Computed values

otherwise H-covered Si(001)-2×1, band of the antisymmetric Si-H stretch of SiH3 bonded to Ge (2 modes per cell) at the reacting site after the step SiH4(g) → SiH3* + H* (at the two atoms of one dimer (bare Si and bare Ge)), 2.4 nm² cell | DFT-PBEsol (remark: not checked against measurements; the product may have lower forms; rough, from few k-points) | integrated IR absorption intensity per cell, summed over both in-plane polarisations: 160 km/mol
hydroxylated α-Al2O3(0001) (15.3 bridging OH/nm²), band of the bend of OH bonded to two Al and Hf (the lower in wavenumber of 2 such; 2 modes per cell) at the reacting site before the step O-H* + O-HfCl3* → (O)2HfCl2* + HCl (earlier: HfCl4 binds at O-H and loses Cl as HCl), 1.4 nm² per periodic cell | r2SCAN+rVV10 (remark: not checked against measurements) | infrared intensity per cell for polarization perpendicular to the surface: 10 km/mol
amorphous InGaZnO4 surface carrying 6.9 × 10¹⁴ OH/cm², band of the O-H stretch of OH bonded to two Zn (the lower in wavenumber of 2 such; one mode per cell), 1.2 nm² per periodic cell | DFT-PBEsol (remark: not checked against measurements; one small patch, and a learned potential made the glass; rough, from few k-points) | integrated IR absorption intensity per cell, summed over both in-plane polarisations: 89 km/mol
β-Si3N4(0001) with NH2 and NH coverages of 6.0 and 6.0 nm⁻², band of the rock of NH2 bonded to Hf and Si (one mode per cell) at the reacting site after the step N-HfCl3* + NH3 → N-HfCl2(NH2)* + HCl (earlier: HfCl4 binds at N-H and loses Cl as HCl), 1.5 nm² per periodic cell | DFT-PBEsol (remark: not checked against measurements; the product may have lower forms; less sure, as it couples to atoms that were held) | infrared intensity per cell for polarization perpendicular to the surface: 26 km/mol